First-principles data

When one H2 molecule in glassy SiO2 (passing through a ring of 7 Si and 7 O at one periodic cell's bottleneck, centred 2.05 Å from the nearest atom of the undisturbed structure, closest contact 2.40 Å between H of the gas and O of the glass) is calculated with r2SCAN+rVV10 (remark: not checked against measurements; a learned potential made the glass), the barrier to permeation (highest point of the easiest path through the glass, relative to the free gas) is 0.27 eV, the barrier to diffusion (highest point of the easiest path through the glass, relative to the lowest site) is 0.39 eV and the zero-point correction to the barrier to permeation is 0.11 eV.